Computed values

rhombohedral Al2Te3 (R-3m, #166) by r²SCAN -> DOS within ~0.2 eV of E_F 0.191 states/eV per atom
tetragonal ordered TiMoGe0.5Si0.5 (P4mm, #99), on the lattice of Ti2V2GeSi by PBEsol -> DOS within ~0.2 eV of E_F 0.607 states/eV per atom, Drude ħω_p (rms average over x, y and z) 4.891 eV, ħω_p,ab 5.543 eV, Drude plasma energy ħω_p along the c axis 3.211 eV, ρ × λ (directional average) 10.50 10⁻¹⁶ Ω m², resistivity–mean free path product in the basal plane 8.601 10⁻¹⁶ Ω m²